{"formula": "Nd3Co13B2", "sg": "P6/mmm", "xc": "r²SCAN", "states at the Fermi level per eV per atom of its element (Nd 5d)": 0.42, "states at the Fermi level per eV per atom of its element (Co 3d)": 0.98, "states at the Fermi level per eV per atom of its element (B 2p)": 0.24}
{"formula": "ThBi", "sg": "Pm-3m", "xc": "r²SCAN+rVV10", "states at the Fermi level per eV per atom of its element (Th 6d)": 0.72, "states at the Fermi level per eV per atom of its element (Th 5f)": 0.19, "states at the Fermi level per eV per atom of its element (Bi 6s)": 0.002, "states at the Fermi level per eV per atom of its element (Bi 6p)": 0.13}
{"formula": "CoAl2", "sg": "I4/mmm", "xc": "r²SCAN", "states at the Fermi level per eV per atom of its element (Co 3d)": 0.43, "states at the Fermi level per eV per atom of its element (Al 3p)": 0.049}
{"formula": "ZrCo2Cu", "sg": "P4/mmm", "xc": "r²SCAN", "states at the Fermi level per eV per atom of its element (Zr 4d)": 0.11, "states at the Fermi level per eV per atom of its element (Co 3d)": 0.66, "states at the Fermi level per eV per atom of its element (Cu 3d)": 0.078}
{"formula": "TiNb2Ga2", "sg": "P4/mbm", "xc": "r²SCAN", "states at the Fermi level per eV per atom of its element (Ti 3d)": 1.14, "states at the Fermi level per eV per atom of its element (Nb 4d)": 1.01, "states at the Fermi level per eV per atom of its element (Ga 4s)": 0.006, "states at the Fermi level per eV per atom of its element (Ga 4p)": 0.10}
{"formula": "CrTi2Se4", "sg": "C2/m", "xc": "r²SCAN", "states at the Fermi level per eV per atom of its element (Cr 3d)": 0.26, "states at the Fermi level per eV per atom of its element (Ti 3d)": 0.56, "states at the Fermi level per eV per atom of its element (Se 4p)": 0.057}
{"formula": "YIr2Al2", "sg": "P4/nmm", "xc": "r²SCAN", "states at the Fermi level per eV per atom of its element (Y 4d)": 0.51, "states at the Fermi level per eV per atom of its element (Ir 5d)": 0.30, "states at the Fermi level per eV per atom of its element (Al 3p)": 0.33}
{"formula": "BaSi2", "sg": "P6/mmm", "xc": "r²SCAN", "states at the Fermi level per eV per atom of its element (Ba 5d)": 0.53, "states at the Fermi level per eV per atom of its element (Si 3p)": 0.37}
{"formula": "YbNi4B", "sg": "P6/mmm", "xc": "r²SCAN", "states at the Fermi level per eV per atom of its element (Yb 5d)": 0.21, "states at the Fermi level per eV per atom of its element (Yb 4f)": 3.79, "states at the Fermi level per eV per atom of its element (Ni 3d)": 0.46, "states at the Fermi level per eV per atom of its element (B 2p)": 0.17}
{"formula": "Ca2Pd3As2", "sg": "C2/m", "xc": "r²SCAN", "states at the Fermi level per eV per atom of its element (Ca 3d)": 0.34, "states at the Fermi level per eV per atom of its element (Pd 4d)": 0.27, "states at the Fermi level per eV per atom of its element (As 4s)": 0.054, "states at the Fermi level per eV per atom of its element (As 4p)": 0.45}
{"formula": "cobalt digermanide", "sg": "Cmce", "xc": "r²SCAN", "states at the Fermi level per eV per atom of its element (Co 3d)": 0.62, "states at the Fermi level per eV per atom of its element (Ge 4s)": 0.041, "states at the Fermi level per eV per atom of its element (Ge 4p)": 0.13}
{"formula": "Ba2Pt2Au", "sg": "Immm", "xc": "r²SCAN", "states at the Fermi level per eV per atom of its element (Ba 5d)": 0.31, "states at the Fermi level per eV per atom of its element (Pt 5d)": 0.19, "states at the Fermi level per eV per atom of its element (Au 5d)": 0.063}
{"formula": "Ba2AgZn5", "sg": "Cmcm", "xc": "r²SCAN", "states at the Fermi level per eV per atom of its element (Ba 5d)": 0.98, "states at the Fermi level per eV per atom of its element (Ag 4d)": 0.023, "states at the Fermi level per eV per atom of its element (Zn 3d)": 0.005}
{"formula": "Ba2Y3Te6", "sg": "C2/m", "xc": "r²SCAN+rVV10", "states at the Fermi level per eV per atom of its element (Ba 5d)": 0.40, "states at the Fermi level per eV per atom of its element (Y 4d)": 0.69, "states at the Fermi level per eV per atom of its element (Te 5s)": 0.002, "states at the Fermi level per eV per atom of its element (Te 5p)": 0.041}
{"formula": "Co6NiRh", "sg": "P-6m2", "xc": "r²SCAN", "states at the Fermi level per eV per atom of its element (Co 3d)": 0.76, "states at the Fermi level per eV per atom of its element (Ni 3d)": 0.70, "states at the Fermi level per eV per atom of its element (Rh 4d)": 0.64}
{"formula": "Sr3Pt2P3", "sg": "Cmcm", "xc": "r²SCAN", "states at the Fermi level per eV per atom of its element (Sr 4d)": 0.17, "states at the Fermi level per eV per atom of its element (Pt 5d)": 0.30, "states at the Fermi level per eV per atom of its element (P 3p)": 0.33}